DFT results

crystal & method & relative energy (starting structure = 0) [eV] \\
\hline
Si: the Si(001) surface with 2 Cl and 1 Si added, structure 09d2d5 & r2SCAN & -0.14 \\
SiC: 4H-SiC with 1 C and 1 N added, and 2 Si removed, structure f6c727 & PBEsol & -7.16 \\
HfO2: polar orthorhombic HfO2 with 1 F, 1 Si and 1 H added, and 1 Hf removed, in charge state +2, structure e19a11 & PBEsol & -0.71 \\
In2O3: In2O3 with 1 Ga, 1 O and 1 H added, and 1 In removed, in charge state +1, structure fe0f39 & r2SCAN & -0.63 \\
SiO2: α-quartz with 2 H added, structure 01d4c7 & r2SCAN & -1.02 \\
InSe: monolayer InSe with 3 O and 1 Se added, structure 4066db & PBEsol & -5.93 \\
Ru: the Ru(0001) surface with 3 N and 3 H added, and 1 Ru removed, structure c7ea86 & PBEsol & -0.26 \\
Al2O3: the α-Al2O3(0001) surface with 1 F, 1 O and 1 H added, structure a837eb & PBEsol & -1.32 \\